First-principles data

Compound	Space group	System	Theory	Atomic volume [A^3/atom]
hexagonal N3NbTa2	P-6	-	r2SCAN	11.4
Ga3AlN2AsP	Cm	-	LDA	15.3
monoclinic ordered Sn0.5Ge0.5Sb2Te4	C2/m	-1% isotropic strain within the (100) plane	rev-vdW-DF2	31.6
Fe5Co3	Im-3m	-3% biaxial strain in the (111) plane	CHGNet 0.3.0 (machine-learned potential)	11.0
anti-Ruddlesden–Popper As2Ba4O	-	+1.6% isotropic strain within the (100) plane	PBEsol	33.3
hexagonal CO4Ti	P6_3mc	-	PBEsol	16.3
tetragonal Al3Ta	I4/mmm	-	PBEsol	15.6
trigonal AsIn3P2	P3m1	-	PBE	27.5